| formula | symmetry | system | functional | remark | ΔE_f [eV] |
|---|---|---|---|---|---|
| UPdSb2 | P4/nmm, #129 | neutral interstitial Pd, 32 atoms per supercell, pure elements as reference | DFT (r2SCAN) | doubtful: it includes the strain energy of another functional's geometry | -1.50 |
| pseudo-hollandite TlCr5Se8 | - | neutral Se vacancy (site 4 of 4), 28 atoms per supercell, pure elements as reference | r²SCAN+rVV10 | doubtful: it includes the strain energy of another functional's geometry | 2.57 |
| Ca6FeN5 | P63/mcm, #193 | neutral interstitial Cu atom, 24 atoms per supercell, pure elements as reference | DFT (r2SCAN) | - | 1.71 |
| Zr2Ir3PtSi4 | P-4m2, #115 | neutral Ir vacancy (5-fold site), 40 atoms per supercell, pure elements as reference | vdW-DF2 | doubtful: it includes the strain energy of another functional's geometry | 0.88 |
| Hg2Zn2STe3 | Cm, #8 | neutral Zn antisite on the Hg site (next to 2 S and 2 Te), 32 atoms per supercell, pure elements as reference | optB88-vdW | doubtful: it includes the strain energy of another functional's geometry | -1.12 |
| SrH2S2 | P-3m1, #164 | neutral Sr vacancy, 45 atoms per supercell, pure elements as reference | r²SCAN+rVV10 | - | 8.57 |
| AuSbTe2 | Cmmm | neutral Sb-on-Te antisite, 32-atom cell, from the pure elements | PET-OMAD-S (machine-learned potential) | - | 0.03 |
| ordered In0.5Ga0.5As | P-4m2, #115 | neutral Ga vacancy, 32 atoms per supercell, pure elements as reference | r²SCAN+SOC | - | 3.60 |
| Hf3ZrSb2As2 | P3m1, #156 | neutral Hf vacancy (site 3 of 3), 32 atoms per supercell, pure elements as reference | DFT (PBEsol) | - | 2.42 |
| TiSi | Cmcm | neutral O interstitial, 24-atom cell, Ti-rich | SevenNet-l3i5 (machine-learned potential) | - | -2.88 |
| ordered HgS0.5Se0.5 | P3m1, #156 | neutral S antisite on the Se site, 36 atoms per supercell, pure elements as reference | DFT (r2SCAN) | - | 0.07 |
| Ba3CaRu2O9 | P63/mmc, #194 | neutral interstitial Ca, 30 atoms per supercell, pure elements as reference | MACE-MPA-0 (machine-learned potential) | not the ground state | -0.90 |
| HfV6P4 | P-6m2, #187 | neutral Hf antisite on the vanadium site (4-fold site), 33 atoms per supercell, pure elements as reference | PET-OMat-S (machine-learned potential) | - | 1.12 |
| Ga2SbBi | P-4m2, #115 | neutral Sb antisite on the Bi site, 32 atoms per supercell, pure elements as reference | r²SCAN+D3(BJ) | doubtful: it includes the strain energy of another functional's geometry | -0.40 |
| RbK2SbBr6 | R3 | neutral K vacancy (site 1 of 2), 40-atom cell, from the pure elements | SevenNet-l3i5 (machine-learned potential) | - | 3.00 |
| Ca2RhNiGe2 | P-4m2, #115 | neutral Ni vacancy, 24 atoms per supercell, pure elements as reference | r²SCAN+rVV10 | - | 0.82 |